{"compound": "a-InGaZnO₄ (cooling rate 3 K/ps)", "system": "O atom (neighbours Zn at 1.88 Å (which has 4 O), Ga at 1.91 Å (5 O), In at 2.09 Å (6 O)), quenched structure 3, no defects, broadening of 1 eV, energy axis shifted so the ZnO peak matches experiment", "method": "r2SCAN with half a core hole", "remark": "not checked against measurements; a learned potential made the glass", "O K-edge σ_abs at peak 1 of 2 [Mb]": 0.84, "σ_abs at O K-edge peak 2 of 2 [Mb]": 1.05}
{"compound": "aqueous species Ce(NO₃)(H₂O)₇²⁺", "system": "square antiprismatic, doublet, ligand bound by 1 O; ligand, in any protonation state: nitrate", "method": "ωB97M-V/SMD//B3LYP-D4 with 12 explicit outer waters", "total IAO charge of the explicit outer hydration shell [e]": 0.45}
{"compound": "ligand substitution in aqueous medium ([TaO(OH)₃(H₂O)₂] + C₆H₆O₂ ⇄ [Ta(C₆H₄O₂)(OH)₃(H₂O)] + 2 H₂O)", "system": "ligand, in any protonation state: catecholate", "method": "LC-ωPBE-D3(BJ)/SMD//B3LYP-D4 with no outer waters", "remark": "not checked against measurements, and ωB97M-V/SMD's mean absolute error on binding constants is 8.1 log units", "log10 equilibrium constant (25 °C)": 9.3}
{"compound": "gas-phase dissociative ionization e⁻ + Hdmamp → (CH3)2NCH2C(CH3)2 + OH⁺ + 2 e⁻", "system": "parent molecule: 1-dimethylamino-2-methyl-2-propanol", "method": "B2GP-PLYP-D3(BJ)//ωB97X-D3(BJ)", "remark": "this method's mean absolute error is over its lab check's limit", "0 K thermochemical threshold energy [eV]": 16.86}
{"compound": "polar orthorhombic (Pca21) Hf0.5Zr0.5O2", "system": "(101) film at -1% biaxial strain, one quasi-random Hf16Zr16O64 cell", "method": "r2SCAN+rVV10", "effective coordination number of Hf": 6.8, "mean interatomic distance from Hf to its bonded neighbors [Å]": 2.126, "effective coordination number of Zr": 6.8, "mean interatomic distance from Zr to its bonded neighbors [Å]": 2.139, "effective coordination number of O": 3.4, "mean interatomic distance from O to its bonded neighbors [Å]": 2.131}
{"compound": "short-circuited SrRuO₃/PbTiO₃/SrRuO₃ (001) capacitor with a tetragonal P4mm film and RuO₂-terminated electrodes", "system": "monodomain ferroelectric of 17 cation planes with PbO terminations, biaxially strained by -1%, cubic-perovskite-type SrRuO₃ epitaxially strained to it, atomically sharp interfaces", "method": "LDA on r2SCAN+rVV10 geometries", "remark": "the same calculation in r2SCAN+rVV10 missed its lab check; sensitive to spin; carriers spilled into the film in r2SCAN+rVV10, so barriers and fields reflect a pinned band edge, not the interface; includes any change in the interface's bonding", "electron barrier change ΔΦ_n upon polarization switching (away from the electrode minus toward it) [eV]": 1.29}
{"compound": "clean W(110)", "system": "Si atom (in H7NSi3; bonded to 2 H and N, and to 2 W of the surface; Si-N 1.82 Å, Si-surface W 2.53 to 2.65 Å) of reacted trisilylamine (split into H8NSi3 (on W) and H (on W)), adsorption density 0.88 nm⁻²", "method": "PBEsol ΔSCF on r2SCAN+rVV10 geometries", "remark": "its lab check passed, but had no case like this; other products may be lower", "Si 2p3/2 core-electron binding energy (CEBE) from E_F on a scale anchored to one measured line [eV]": 100.58}
{"compound": "a-InGaZnO (In:Ga:Zn = 1:1:4)", "system": "In atom (with a share of the trapped electrons; neighbours O at 2.14, 2.17, 2.22 and 2.24 Å; nearest metal In at 2.90 Å; 4.18 Å from the defect) at interstitial H (charge -1; as a hydroxyl; nearest metals Zn at 2.2 Å, Zn at 2.7 Å, In at 2.7 Å, Zn at 2.7 Å and Zn at 2.8 Å)", "method": "r2SCAN ΔSCF", "remark": "not checked against measurements; a learned potential made the glass; it may ionize in a larger cell; metals trap two of the electrons, and in HSE06 such forms are almost never as stable as charge +1; without the cell's charged background, about 0.2 eV higher per unit of positive charge", "In 3d core-level binding energy shift relative to the In average in the defect-free film [eV]": -0.66}
{"compound": "ferroelectric orthorhombic zirconia", "system": "point defect Nb_Zr", "method": "G0W0@r2SCAN + r2SCAN relaxation energies", "remark": "less sure for a partly filled d or f shell; the host's gap may be too narrow; not converged with the cell's size; not checked against measurements", "(+/0) defect level above the top of the valence band [eV]": 3.97}
{"compound": "regular silicon-silicon bond near the interface of SiO₂ on Si(001)", "system": "0.2 Å into the amorphous SiO2 from interface 2, total charge 0, reaction: Si-Si + HCl → Si-Cl + H-Si", "method": "HISS", "remark": "one path at one site in one model; an end point may not be fully relaxed; not checked against measurements", "E_IS − E(site⁰) − E(HCl, gas) [eV]": 0.32}
{"compound": "amorphous-phase In₂O₃", "system": "In atom (bonded to 6 O; 2.78 Å from the defect) at interstitial H (charge +1; as a hydroxyl; nearest metals In at 2.6 Å, In at 2.8 Å, In at 2.9 Å, In at 3.2 Å and In at 3.3 Å)", "method": "DFT-r2SCAN", "remark": "such values missed their lab check, which had only other elements; a learned potential made the glass", "¹¹⁵In NQCC (C_Q) [MHz]": -222, "η (EFG)": 0.20}
{"compound": "clean Ir(111) surface after uptake of 15.7 S atoms/nm²", "system": "surface unit cell of 0.76 nm²", "method": "RPBE//r2SCAN+rVV10", "remark": "a rebuilt layer, which a real surface needn't reach; r2SCAN+rVV10 missed its lab check on level shifts", "work function Φ [eV]": 5.25, "shift in work function (ΔΦ) caused by the surface modification [eV]": -0.11}